According to r2SCAN, PbSn<sub>3</sub>SeS<sub>3</sub> (P4/mmm) has a volume per atom of 25.8 Å3/atom.
According to LDA, a nanosheet of ScGe<sub>2</sub>SbS<sub>5</sub> (P3m1) (1 layer) (remark: doubtful) has an EA of 5.86 eV.
According to r2SCAN, MoW<sub>2</sub>Si<sub>6</sub> (C222) has a formation enthalpy of -0.30 eV per atom.
According to PBEsol, TiLiO<sub>2</sub> (110) (P4/mmm) (4.2 Å film) has a computed bandgap of 0.00 eV.
At the LDA level, rutile titanium dioxide (110) (9.7 Å film) shows a computed smallest direct gap of 1.387 eV. When bulk TiO2 (rutile, P42/mnm) is measured, the smallest direct gap is 3.2 eV.
According to PBE+D3(BJ), a nanosheet of 1T-tin diselenide (5 layers) has a VBM depth below vacuum of 5.81 eV.
According to rSCAN, ordered Sn<sub>0.5</sub>Ge<sub>0.5</sub>O<sub>2</sub> (I4<sub>1</sub>md) (remark: doubtful: it includes the strain energy of another functional's geometry) has an excess enthalpy over a mechanical mixture of P42/mnm SnO<sub>2</sub> and P42/mnm GeO<sub>2</sub> of 46.48 meV/atom.
According to LDA, the neutral Sb self-interstitial (Sb<sub>i</sub>) in GeBiSb<sub>3</sub>Te<sub>7</sub> (P3m1) (36-atom cell, from the pure elements) (remark: doubtful: it includes the strain energy of another functional's geometry) has a formation energy E<sub>f</sub> of 1.89 eV.
At the r2SCAN level, a chlorine atom occupying an oxygen lattice site (site 1 of 2) in Cs3TaO8 (I-42m) (substitution level 1/16) shows a ΔE<sub>sub</sub> of -0.52 eV.
According to PBEsol, the (010) surface of Ta2O5 (Pmmn) (6.5 Å film) has a mean NN distance of 1.918 angstrom, a slab thickness d between the centres of the outermost atoms of 4.506 angstrom and a shortest interatomic distance of 1.870 angstrom.
At the r2SCAN level, zincblende magnesium selenide (110) (8.4 Å film) shows a VBM depth below vacuum of 6.52 eV.
At the PBE level, GaInB<sub>6</sub>Sb<sub>8</sub> (Amm2) shows a mean interatomic distance between gallium and its 4 nearest neighbouring atoms of 2.615 angstrom.